Simulation summary

At the r2SCAN-L level, Cd5PbSe4Te2 (No. 156) shows a ΔEf of -0.59 eV per atom.
At the DFT-LDA level, Pb3Hf2SnO9 (No. 156) (remark: doubtful: it includes the strain energy of another functional's geometry) shows a ΔEf of -2.57 eV per atom.
According to PET-OMAD-S (machine-learned potential), MoRu (Pmma) has a ΔEf of 0.03 eV per atom.
According to r2SCAN+D3(BJ), Sc2BrCl5 (P1) has a ΔEf of -2.45 eV per atom.
According to SCAN, Mg2CdSnTe4 (No. 10) has a ΔEf of -0.56 eV per atom.
At the PET-OMat-S (machine-learned potential) level, In3PSb2 (Imm2) shows a ΔEf of -0.13 eV per atom.
According to MACE-MPA-0 (machine-learned potential), Rb2TlAsO4 (No. 44) has a ΔEf of -1.60 eV per atom.
According to PET-OMat-S (machine-learned potential), ZrVSb (No. 139) has a ΔEf of -0.44 eV per atom.
At the vdW-DF-C09 level, ordered In0.5Al0.5P0.75As0.25 (No. 25) (remark: doubtful: it includes the strain energy of another functional's geometry) shows a ΔEf of -0.35 eV per atom.
According to rMS-RPBEl, LaInO (No. 129) has a ΔEf of -2.06 eV per atom.
According to SCAN+rVV10, TiCoGe2Si2 (No. 160) has a ΔEf of -0.29 eV per atom.
According to r2SCAN+D3(BJ), ordered In0.5Ga0.5SbSeTe2 (No. 6) has a ΔEf of -0.28 eV per atom.
According to MACE-MPA-0 (machine-learned potential), SrLaAgSn (No. 216) has a ΔEf of -0.54 eV per atom.
According to DFT (PBEsol), TaB2 (No. 166) has a ΔEf of -0.34 eV per atom. In the lab, TaB2 (P6/mmm) shows a formation enthalpy of -51.7 kcal/mol (298 K).
According to SCAN, Cu2ZnSiSeSTe2 (No. 8) (remark: doubtful: it includes the strain energy of another functional's geometry) has a ΔEf of -0.33 eV per atom.
At the HSE06 hybrid DFT level, ZrTi2N3 (P4/mmm) (remark: doubtful: it includes the strain energy of another functional's geometry) shows a ΔEf of -1.77 eV per atom.